gaseous NiF, name: nickel monofluoride
functional: ωB97M-V//ωB97X-D3(BJ)
Ni 3d share of the orbital emptied by vertical ionization: 83 %
F 2p share of the orbital emptied by vertical ionization: 15 %
root-mean-square radius of the orbital emptied by vertical ionization: 1.0 Å

gaseous Ni(C2H4)(CO)2, name: dicarbonyl(ethylene)nickel
functional: ωB97M-V//ωB97X-D3(BJ)
Ni 3d share of the orbital emptied by vertical ionization: 90 %
Ni 4s share of the orbital emptied by vertical ionization: 7 %
root-mean-square radius of the orbital emptied by vertical ionization: 0.8 Å

gaseous Ni(OH), name: hydroxonickel
functional: ωB97M-V//ωB97X-D3(BJ)
Ni 3d share of the orbital emptied by vertical ionization: 66 %
Ni 4s share of the orbital emptied by vertical ionization: 30 %
root-mean-square radius of the orbital emptied by vertical ionization: 1.1 Å

gaseous Ni(PMe3), name: (trimethylphosphine)nickel
functional: ωB97M-V//ωB97X-D3(BJ)
remark: a ground state's spin is unsure
Ni 3d share of the orbital emptied by vertical ionization: 98 %
root-mean-square radius of the orbital emptied by vertical ionization: 0.8 Å

gaseous Ni(CO)3(NCMe), name: (acetonitrile)tricarbonylnickel
functional: ωB97M-V//ωB97X-D3(BJ)
Ni 3d share of the orbital emptied by vertical ionization: 75 %
C 2p share of the orbital emptied by vertical ionization: 11 %
C 2s share of the orbital emptied by vertical ionization: 6 %
O 2p share of the orbital emptied by vertical ionization: 5 %
root-mean-square radius of the orbital emptied by vertical ionization: 1.3 Å

gaseous Ni(PH3), name: (phosphine)nickel
functional: ωB97M-V//ωB97X-D3(BJ)
Ni 3d share of the orbital emptied by vertical ionization: 98 %
root-mean-square radius of the orbital emptied by vertical ionization: 0.8 Å

gaseous Ni(N2), name: (dinitrogen)nickel
functional: ωB97M-V//ωB97X-D3(BJ)
Ni 3d share of the orbital emptied by vertical ionization: 70 %
Ni 4s share of the orbital emptied by vertical ionization: 28 %
root-mean-square radius of the orbital emptied by vertical ionization: 1.1 Å

gaseous Ni(C2H4), name: (ethylene)nickel
functional: ωB97M-V//ωB97X-D3(BJ)
Ni 3d share of the orbital emptied by vertical ionization: 86 %
Ni 4s share of the orbital emptied by vertical ionization: 12 %
root-mean-square radius of the orbital emptied by vertical ionization: 0.9 Å